Simulation summary

r²SCAN gives LaRhGa2Si [Imm2] a field gradient Vzz (La) of 1.08 ×10²¹ V/m², a field gradient's asymmetry (La) of 0.21, a quadrupole coupling size (La) of 5.36 MHz, a highest NQR line (La) of 1.14 MHz, a field gradient Vzz (Rh) of -3.30 ×10²¹ V/m² and a field gradient's asymmetry (Rh) of 0.61.
r2SCAN+rVV10 predicts that BPS4 [P222] has a gap slope with pressure of 27.8 meV/GPa, a computed gap slope with log volume of -0.40 eV, a computed least direct gap slope with log volume of -1.12 eV and a hydrostatic bulk modulus of 14.3 GPa.
r²SCAN gives AlInLa2O6 [P21/c] an electrons per atom (filled shells, In 5p) of 0.7, a band centre from the valence band top (filled shells, In 5p) of -3.05 eV, an electrons per atom (filled shells, Al 3p) of 0.6, a band centre from the valence band top (filled shells, Al 3p) of -3.19 eV, an electrons per atom (filled shells, O 2p) of 4.9 and a band centre from the valence band top (filled shells, O 2p) of -1.73 eV.
r2SCAN+rVV10 predicts that WMoTeSe3 [P3m1] has a gap slope with pressure of 56.9 meV/GPa, a computed gap slope with log volume of -2.17 eV, a computed least direct gap slope with log volume of -2.17 eV and a hydrostatic bulk modulus of 38.2 GPa.